F-doped amorphous Ga-Zn-O (one F_O, Ga:Zn = 5:1), at an O site with original Ga–O bond lengths of 1.85, 1.85 and 1.89 Å by hybrid DFT (HSE06) (remark: a learned potential made the glass; not checked against measurements; one site in one model; one of its charges may have a lower form; the ion has left its site, so it's more like an interstitial near a neutral vacancy; it settled at another place or with other bonds) → transition level ε(+/-) measured down from the CBM 0.14 eV
interstitial H in amorphous In-W oxide (In:W = 14:1), mean over samples by hybrid DFT (HSE06) (remark: a learned potential made the glass; not checked against measurements; the RPA puts such levels lower in energy; single trapped electrons weren't searched, and may be lower in hybrids) → depth of the (+1/-1) level below the conduction band edge with each charge state at its most stable site and only the hydride counted at -1 -1.20 eV
interstitial H in amorphous In-Hf-Zn oxide (In:Hf:Zn = 3:1:2), 145-atom sample no. 5 by DD-PBE0 (remark: a learned potential made the glass; not checked against measurements) → depth of the (+1/-1) level below the conduction band edge with each charge state at its most stable site and only the hydride counted at -1 -0.30 eV, (+1/-1) charge transition level below the conduction band minimum, between the most stable site of each charge state 0.13 eV
O_i in a-InGaZnO4, at a site where it rests at charge 0 as a peroxide ion, with O bonded to In at 2.22 Å, and O bonded to Ga at 1.92 Å, Ga at 2.08 Å, In at 2.39 Å by HISS (remark: a learned potential made the glass; not checked against measurements, and a related check on crystals missed; a single hole may be bound too weakly; one site in one model; a lower form exists; includes a lasting rearrangement of the glass) → transition level ε(-/2-) measured down from the CBM 1.75 eV, transition level ε(-/2-) measured from the VBM 1.80 eV
ferroelectric LiNbO3 (space group R3c), Al on Li's site by hybrid DFT (HSE06) (remark: the host's gap is unsure) → transition level ε(2+/+) measured down from the CBM 0.54 eV
an interstitial O2 molecule in amorphous Ga-Zn oxide (Ga:Zn = 1:2), at a site beside a void where it rests at charge 0 as a triplet O2 molecule, with O bonded to no metal, and O bonded to Zn at 2.49 Å by HSE06 (relaxed in HSE06) (remark: a learned potential made the glass; not checked against measurements, and a related check on crystals missed; one site in one model) → transition level ε(0/2-) measured down from the CBM 0.68 eV, transition level ε(0/-) measured down from the CBM 0.72 eV, transition level ε(-/2-) measured down from the CBM 0.63 eV
H_i defect in amorphous In-W oxide, cation ratio In:W = 5:1, 165-atom supercell, sample 5 by DD-PBE0 (remark: a learned potential made the glass; not checked against measurements) → depth of the (+1/-1) level below the conduction band edge with each charge state at its most stable site and only the hydride counted at -1 -0.22 eV, (+1/-1) charge transition level below the conduction band minimum, between the most stable site of each charge state 0.10 eV
O_i defect in amorphous In-Ga oxide, cation ratio In:Ga = 1:5, site where the 0 charge state forms a peroxide anion, each O coordinated to two Ga, at 2.00 and 2.09 Å for one O and 1.87 and 1.99 Å for the other by hybrid DFT (HSE06) (remark: a learned potential made the glass; not checked against measurements, and a related check on crystals missed; the RPA puts such levels lower in energy; one site in one model; includes a lasting rearrangement of the glass) → transition level ε(0/2-) measured down from the CBM 1.36 eV
Cl-doped amorphous Ga-Zn-O (one Cl_O, Ga:Zn = 1:1), O site, d(Ga–O) = 1.86, 1.87 Å and d(Zn–O) = 1.93 Å in the defect-free cell by HISS (remark: a learned potential made the glass; not checked against measurements; one site in one model; the ion has left its site, so it's more like an interstitial near a neutral vacancy) → transition level ε(+/-) measured down from the CBM -0.02 eV
oxygen vacancy in amorphous In–Ga–Zn–O (In:Ga:Zn = 5:1:3), averaged across samples by HISS (remark: a learned potential made the glass; not checked against measurements; some of its traps are shallow in r2SCAN, and may ionise in a larger cell) → (+2/0) charge transition level below the conduction band minimum, between the most stable site of each charge state -0.20 eV
a-In-Ga-Sn-O (In:Ga:Sn = 4:1:1) containing an H_i defect, 155-atom supercell, sample 6 by DFT (r2SCAN) (remark: a learned potential made the glass; not checked against measurements; the RPA puts such levels lower in energy; the trap may ionise in a larger cell) → (+1/-1) charge transition level below the conduction band minimum, between the most stable site of each charge state -1.00 eV
B-Nb2O5, Al at an interstitial site (Al_i) by DD-RSH-CAM (remark: a lower state may be missing; this method missed its lab check) → transition level ε(3+/2+) measured down from the CBM 0.78 eV
O vacancy with one H inside, in amorphous InGaSnZnO of composition In:Ga:Sn:Zn = 2:1:1:2, avg. over sites by hybrid DFT (HSE06) (remark: a learned potential made the glass; not checked against measurements; the RPA puts such levels lower in energy; some of its traps are shallow in r2SCAN, and may ionise in a larger cell; at some sites another trap is over 1 eV lower) → transition level ε(+/-) measured down from the CBM -0.81 eV, thermodynamic transition level ε(+1/-1) measured downwards from the CBM, after any downhill hop in each charge state -0.86 eV
interstitial H in amorphous In-Sn oxide (In:Sn = 5:1), 155-atom sample no. 6 by HISS (remark: a learned potential made the glass; not checked against measurements) → depth of the (+1/-1) level below the conduction band edge with each charge state at its most stable site and only the hydride counted at -1 -1.18 eV, (+1/-1) charge transition level below the conduction band minimum, between the most stable site of each charge state -1.05 eV
H_i in a-Ga2O3, avg. over sites by hybrid DFT (HSE06) (remark: a learned potential made the glass; not checked against measurements; the RPA puts such levels lower in energy) → (+1/-1) transition level below the conduction band minimum (only hydride configurations counted for charge -1) -0.17 eV
an O vacancy in amorphous In-Sc oxide (In:Sc = 5:1), mean over sites by DD-PBE0 (remark: a learned potential made the glass; not checked against measurements; leaves out sites that trap nothing; at some sites another trap is over 1 eV lower) → transition level ε(2+/0) measured down from the CBM -0.12 eV, thermodynamic transition level ε(+2/0) measured downwards from the CBM, after any downhill hop in each charge state -0.27 eV, ε(+2/0) referenced downward from E_CBM, both charge states constrained to one site 0.17 eV